TASK on r2SCAN geometries gives 3C-SiC (F-43m) with N on 6.25% of the C sites (3.0×10²¹ cm⁻³) (periodic array of neutral dopants, at the undoped r2SCAN lattice, no spin-orbit coupling) (remark: not checked against measurements) a calculated bandgap of the undoped material of 1.990 eV. r2SCAN on r2SCAN+rVV10 geometries predicts that 2H-MoSe2 (space group P63/mmc) with V replacing 3.12% of the Mo atoms (5.0×10²⁰ cm⁻³) (layered bulk, neutral dopants in a periodic supercell, undoped r2SCAN+rVV10 lattice parameters, without SOC) (remark: not checked against measurements) has a calculated bandgap of the undoped material of 0.998 eV. r²SCAN predicts that Ga-doped ZnO (P63mc, 2.08% of Zn sites substituted, 8.8×10²⁰ cm⁻³) (periodic neutral impurities, r2SCAN lattice of the undoped host, spin-orbit coupling neglected) (remark: not checked against measurements) has a calculated bandgap of the undoped material of 1.232 eV. r2SCAN on r2SCAN+rVV10 geometries predicts that 2H-WSe2 (P63/mmc) with Ta on 3.12% of the W sites (5.0×10²⁰ cm⁻³) (bulk layered crystal, periodic array of neutral dopants, at the undoped r2SCAN+rVV10 lattice, no spin-orbit coupling) (remark: not checked against measurements) has a calculated bandgap of the undoped material of 1.136 eV.